## monoclinic HfO2 (P21/c), vacancy of O next to interstitial H
HSE06 hybrid DFT results
remark: the atom fills the vacancy
metastable charge-state transition level (2+/+) referenced to the VBM: 0.98 eV
metastable charge-state transition level (2+/+) under the CBM: 4.71 eV
metastable charge-state transition level (+/0) referenced to the VBM: 5.28 eV
metastable charge-state transition level (+/0) under the CBM: 0.41 eV
metastable charge-state transition level (0/−) referenced to the VBM: 4.97 eV
metastable charge-state transition level (0/−) under the CBM: 0.72 eV